Simulation summary

wurtzite AlN in P63mc, Si on Al's site, charge +1, C3v symmetry | PBEsol at r²SCAN's lattice | average distance between the defect Si atom and 4 neighboring N atoms 1.780 Å